Computed values

crystal  space group  functional  volume [Å³ per atom]
Cd4HgMg3Se8  Pm, monoclinic  MACE-MPA-0 (machine-learned potential)  29.2